r2SCAN+rVV10 gives an unsupported (001) nanosheet comprising 6 cationic layers of orthorhombic Pca21-Hf0.5Zr0.5O2 (c is the polar axis, cation planes alternate between Hf and Zr, per 1×2 cell of 53 Å²: 3 × F⁻ addition on the positive surface, 3 × O-to-F exchange on the negative surface) (remark: the same calculation in HSE06 missed its lab check; it may have no barrier to the lower form; only metastable; the k-mesh can miss a band edge) a bulk-based ionization potential (IP) of the positive polar face of 7.68 eV and an ionization energy (IE) from the bulk VBM at the face with negative polarization charge of 7.82 eV.

one-shot HSE06 on r2SCAN+rVV10 orbitals and geometries gives a freestanding (011)-oriented monoclinic ZrO2 (P21/c) thin film with a thickness of 8 cation layers (each surface carrying 1 added H2O per 38 Å²) (remark: this method missed its lab check; sensitive to the arrangement of H; the k-mesh can miss a band edge) an E_vac − E_VBM(bulk) averaged over both surfaces of 6.89 eV.

r2SCAN+rVV10 gives a free-standing (110) film of 6 cation layers cut from tetragonal (P42/nmc) HfO2 (indexed on a 3.6 × 3.6 × 5.2 Å cell, at -3% biaxial strain, bare) (remark: not checked against measurements; it may have no barrier to the lower form; only metastable; the k-mesh can miss a band edge) an E_vac − E_VBM averaged over both surfaces of 7.93 eV, an electron affinity averaged over both surfaces of 3.69 eV and a calculated VBM–CBM gap (counting any surface states) of 4.2 eV.